We ran DFT (PBEsol) on HfTaNbIr in #216 and found that its elastic constant C44 is 78.46 GPa, its Drude plasma energy (mean over directions) is 4.946 eV, its resistivity times mean free path, ρλ (mean over directions) is 10.03 10⁻¹⁶ Ω m², its Poisson's ratio (Hill average) is 0.324, its longitudinal speed of sound in a polycrystal is 4.605 km/s and its transverse speed of sound in a polycrystal is 2.351 km/s.
We ran PET-OMat-S (machine-learned potential) on ScAgS2 in #156 and found that its elastic constant C44 is 14.65 GPa, its Poisson's ratio (Hill average) is 0.359, its longitudinal speed of sound in a polycrystal is 4.763 km/s, its transverse speed of sound in a polycrystal is 2.235 km/s and its elastic Debye temperature is 270.8 K.
When NbPt in #129 is calculated with PET-OMAD-S (machine-learned potential), the elastic constant C44 is 84.12 GPa, the Poisson's ratio (Hill average) is 0.363, the longitudinal speed of sound in a polycrystal is 4.510 km/s, the transverse speed of sound in a polycrystal is 2.089 km/s and the elastic Debye temperature is 277.0 K.
We ran PET-OMat-S (machine-learned potential) on TaIr2Ga in #123 and found that its elastic constant C44 is 107.6 GPa, its Poisson's ratio (Hill average) is 0.311, its longitudinal speed of sound in a polycrystal is 4.671 km/s, its transverse speed of sound in a polycrystal is 2.444 km/s and its elastic Debye temperature is 328.9 K.
We ran PET-OMAD-S (machine-learned potential) on SrIrGe2 in R-3m and found that its elastic constant C44 is 40.53 GPa, its Poisson's ratio (Hill average) is 0.340, its longitudinal speed of sound in a polycrystal is 3.701 km/s, its transverse speed of sound in a polycrystal is 1.824 km/s and its elastic Debye temperature is 222.1 K.
When In3GaAl2P6 in #156 is calculated with PET-MAD-S 1.6+D3(BJ) (machine-learned potential), the elastic constant C44 is 30.53 GPa, the Poisson's ratio (Hill average) is 0.284, the Vickers hardness (empirical estimate) is 5.667 GPa, the longitudinal speed of sound in a polycrystal is 5.590 km/s, the transverse speed of sound in a polycrystal is 3.068 km/s and the elastic Debye temperature is 359.7 K.
We ran DFT (PBEsol) on GaAl3As2Sb2 in P3m1 and found that its elastic constant C44 is 25.78 GPa, its Poisson's ratio (Hill average) is 0.277, its Vickers hardness (empirical estimate) is 4.689 GPa, its longitudinal speed of sound in a polycrystal is 4.808 km/s, its transverse speed of sound in a polycrystal is 2.668 km/s and its elastic Debye temperature is 299.1 K.
We ran DFT (PBEsol) on SrRh2P2 in #154 and found that its elastic constant C44 is 68.88 GPa, its Poisson's ratio (Hill average) is 0.310, its longitudinal speed of sound in a polycrystal is 5.552 km/s, its transverse speed of sound in a polycrystal is 2.913 km/s and its elastic Debye temperature is 369.8 K.
When Be4Zn2S3Se3 in #156 is calculated with PET-OMAD-S (machine-learned potential), the elastic constant C44 is 37.43 GPa, the Poisson's ratio (Hill average) is 0.261, the longitudinal speed of sound in a polycrystal is 5.830 km/s, the transverse speed of sound in a polycrystal is 3.314 km/s and the elastic Debye temperature is 424.5 K.
We ran MACE-MPA-0 (machine-learned potential) on Zr3N2S in #194 and found that its elastic constant C44 is 124.4 GPa, its Poisson's ratio (Hill average) is 0.273, its longitudinal speed of sound in a polycrystal is 7.286 km/s, its transverse speed of sound in a polycrystal is 4.072 km/s and its elastic Debye temperature is 559.3 K.
We ran DFT (PBEsol) on LaYCu2Se4 in P-3m1 and found that its elastic constant C44 is -1.58 GPa.
We ran SevenNet-l3i5 (machine-learned potential) on Hf2MoRu in #123 and found that its elastic constant C44 is 20.00 GPa, its Poisson's ratio (Hill average) is 0.418, its longitudinal speed of sound in a polycrystal is 4.025 km/s, its transverse speed of sound in a polycrystal is 1.512 km/s and its elastic Debye temperature is 195.9 K.
When Ca8Cd3Ag in P422 is calculated with PET-MAD-S 1.6 (machine-learned potential), the elastic constant C44 is 12.28 GPa, the Poisson's ratio (Hill average) is 0.292, the longitudinal speed of sound in a polycrystal is 3.655 km/s, the transverse speed of sound in a polycrystal is 1.981 km/s and the elastic Debye temperature is 204.9 K.
We ran PET-OMAD-S (machine-learned potential) on HfTe in #187 and found that its elastic constant C44 is 113.1 GPa, its Poisson's ratio (Hill average) is 0.241, its longitudinal speed of sound in a polycrystal is 4.323 km/s, its transverse speed of sound in a polycrystal is 2.526 km/s and its elastic Debye temperature is 294.3 K.
When CaMgAgLa in #216 is calculated with DFT (PBEsol), the elastic constant C44 is 24.60 GPa, the Poisson's ratio (Hill average) is 0.296, the longitudinal speed of sound in a polycrystal is 3.732 km/s, the transverse speed of sound in a polycrystal is 2.009 km/s and the elastic Debye temperature is 221.8 K.
When LaTeF in #194 is calculated with PET-MAD-S 1.6 (machine-learned potential), the elastic constant C44 is 31.64 GPa, the Poisson's ratio (Hill average) is 0.289, the longitudinal speed of sound in a polycrystal is 4.189 km/s, the transverse speed of sound in a polycrystal is 2.283 km/s and the elastic Debye temperature is 262.2 K.